PBEsol gives bcc gold a DOS within ~0.4 eV of E_F of 0.281 states/eV per atom.

HSE06 predicts that HfZr2TiSi8 (Amm2) has a DOS within ~0.4 eV of E_F of 0.230 states/eV per atom, a modulus of rigidity (Hill average) of 107.8 GPa, an isotropic Young's modulus in the Voigt–Reuss–Hill (VRH) scheme of 256.7 GPa and an isotropic Poisson ratio (VRH) of 0.191.

MS-PBEl gives a neutral Ta-on-Nb antisite in Ti5Ta2Nb (Fmm2) (32-atom cell) a DOS within ~0.4 eV of E_F of 1.312 states/eV per atom.

r²SCAN+SOC gives Ag2Au2BiSn (I4mm) a DOS within ~0.4 eV of E_F of 0.333 states/eV per atom.

r2SCAN gives the Ni(Au) defect in Au2In (I4/mmm) (1 in 18) a DOS within ~0.4 eV of E_F of 0.335 states/eV per atom.

r²SCAN+SOC predicts that the neutral V(Mg) defect (site 1 of 2) in CuIrMg2O6 (R3) (40-atom cell) has a DOS within ~0.4 eV of E_F of 0.526 states/eV per atom.

PBEsol gives Ge substituting for Ga (4-fold site) in BaGa4 (I4/mmm) (1 in 20) a DOS within ~0.4 eV of E_F of 0.270 states/eV per atom.

mBEEF predicts that the B(C) defect (next to 6 Ti) in C3Mo2Ti2 (R-3m) (1 in 12) has a DOS within ~0.4 eV of E_F of 0.316 states/eV per atom.

LDA gives the In(Mg) defect in Cu2MgZn4 (I4/mmm) (1 in 4) a DOS within ~0.4 eV of E_F of 0.303 states/eV per atom.

r²SCAN+SOC gives a neutral B-on-Rh antisite in LaRh2B2N (I4/mmm) (30-atom cell) a DOS within ~0.4 eV of E_F of 0.238 states/eV per atom.

r2SCAN predicts that LuPtSn (P31m) has a DOS within ~0.4 eV of E_F of 0.331 states/eV per atom.

rMS-RPBEl predicts that the neutral V(Ni) defect (site 4 of 4) in Ni7P4Sc3 (C2/m) (28-atom cell) has a DOS within ~0.4 eV of E_F of 0.586 states/eV per atom.

r²SCAN+SOC predicts that the neutral Ti(Cu) defect in CuPdRhTi (Pmmm) (32-atom cell) has a DOS within ~0.4 eV of E_F of 0.547 states/eV per atom.

HISS gives the Mn(Al) defect (next to 6 Al and 6 Co) in Al5Co2 (P63/mmc) (1 in 20) a DOS within ~0.4 eV of E_F of 0.192 states/eV per atom, a spin polarization near E_F of -0.60 %, a net spin magnetisation per cell of 6.281 μB and a largest single-site spin moment (m_max) of 3.899 μB.

LDA predicts that Pd substituting for Ni in SrNi2Ge (P63/mmc) (1 in 16) has a DOS within ~0.4 eV of E_F of 0.619 states/eV per atom.

r²SCAN+rVV10 gives HfSe6TaZr (Cm) a DOS within ~0.4 eV of E_F of 0.338 states/eV per atom.